DFT results

[r2SCAN meta-GGA] Li₃PS₄ (space group No. 62): electronic permittivity by r2SCAN = 3.80
[r2SCAN meta-GGA] CsBiO₂ (space group No. 15): electronic permittivity by r2SCAN = 3.61